First-principles data

optPBE-vdW run on BaCoGa4 in Pmma finished: density of states within about 0.4 eV of the Fermi level = 0.492 states/eV per atom
r²SCAN+rVV10 run on Sr3Zn8Ga3 in P-1, triclinic, point defect V_Zn^× (8-fold site), 28-atom host supercell finished: density of states within about 0.4 eV of the Fermi level = 0.401 states/eV per atom
r2SCAN run on Ca4ZnAl in P4/mmm, neutral Al-on-Ca antisite (4-fold site), 24-atom cell finished: density of states within about 0.4 eV of the Fermi level = 0.647 states/eV per atom
N12 run on Ti6ZnBi in P-6m2, hexagonal (remark: doubtful: the average over energy may be far from the value at the Fermi level itself, and can even change the other way) finished: density of states within about 0.4 eV of the Fermi level = 1.314 states/eV per atom
vdW-DF3-opt2 run on Ta3Si2 in P4/mbm, tetragonal, point defect H_i^×, 30-atom host supercell finished: density of states within about 0.4 eV of the Fermi level = 0.526 states/eV per atom
HSE06 run on Ca2Ag5Zn2 in P4/mmm, tetragonal finished: density of states within about 0.4 eV of the Fermi level = 0.329 states/eV per atom
r2SCAN run on ScTaN2 in P63/mmc, hexagonal finished: density of states within about 0.4 eV of the Fermi level = 0.035 states/eV per atom
r2SCAN run on Zr2Co in I4/mcm, tetragonal finished: density of states within about 0.4 eV of the Fermi level = 1.030 states/eV per atom
HSE03 run on ZrOsAs in P31m (remark: doubtful: the cell's symmetry or starting geometry may have kept it from a lower structure) finished: density of states within about 0.4 eV of the Fermi level = 0.412 states/eV per atom
OFR2 run on Rh2Pd13 in P-1, Au substituting for Rh, 1 in 4 finished: density of states within about 0.4 eV of the Fermi level = 1.665 states/eV per atom
HISS run on Hf4NiGe4 in C2/m, W substituting for Hf (14-fold site), 1 in 12 finished: density of states within about 0.4 eV of the Fermi level = 0.310 states/eV per atom
WC run on ZrCo3B2 in P6/mmm, hexagonal finished: density of states within about 0.4 eV of the Fermi level = 0.547 states/eV per atom
OFR2 run on Zr3CN2 in P-6m2 finished: density of states within about 0.4 eV of the Fermi level = 0.263 states/eV per atom
HSE06 run on Y3AgIn5 in P31m, trigonal, point defect In_i^×, 27-atom host supercell finished: density of states within about 0.4 eV of the Fermi level = 0.400 states/eV per atom
LDA run on CrTiTaC3 in Cm, monoclinic finished: density of states within about 0.4 eV of the Fermi level = 0.399 states/eV per atom, spin polarisation near the Fermi level = 1.40 %, largest spin moment on one atom = 0.879 μB
MS-PBEl run on Sr2YRh4Sb3 in P-4m2, neutral Sr interstitial, 30-atom cell (remark: doubtful: the average over energy may be far from the value at the Fermi level itself, and can even change the other way) finished: density of states within about 0.4 eV of the Fermi level = 0.560 states/eV per atom